DFT results

## amorphous InGaZnO4 with 6.9 OH per nm², band of the umbrella of SiH3 bonded to O (mixed with the antisymmetric deformation of SiH3 bonded to O; one mode per cell) at the reacting site after the step O-H* + SiH3(NiPr2) → O-SiH3* + HNiPr2, 1.2 nm² cell
GGA-PBEsol results
remark: such values missed their lab check in r2SCAN+rVV10; one small patch, and a learned potential made the glass; the product may have lower forms
harmonic vibrational wavenumber ν̃: 926 cm-1

## clean Ru(0001) surface, band of the antisymmetric C-H stretch of CH3 bonded to N (the highest in wavenumber of 3 such; 2 modes per cell) at the reacting site after the step Ta(NMe2)5 → Ta(NMe2)4* + NMe2*, 1.0 nm² cell
rev-vdW-DF2 results
remark: such values missed their lab check in r2SCAN+rVV10; the product may have lower forms
intensity-weighted ⟨ν̃_harm⟩: 3023 cm-1